{"compound": "ruthenium metal", "space_group": "P6₃/mmc, hexagonal", "system": "non-close-packed step running along [11̄00] on the (0001) surface, single-layer height, without reconstruction", "method": "DFT-PBEsol", "remark": "the same calculation in r2SCAN+rVV10 missed its lab check", "isolated-ledge energy per unit length extrapolated from vicinal surfaces with 4.0–9.4 Å wide terraces [meV/Å]": 259.6}